DFT results

DFT (r2SCAN) gives orthorhombic Ba1 Cu1 Zn2 [Cmcm] (+1.5% uniaxial strain parallel to [100]) an average volume per atom of 22.8 Å³/atom.
rVV10 gives trigonal Fe1 Mn2 Ni9 [P-3m1] a D(E) averaged from about 0.4 eV below to about 0.4 eV above EF of 0.939 states/eV per atom, a spin polarization near EF of -6.83 % and a largest single-site spin moment (m_max) of 3.195 μB.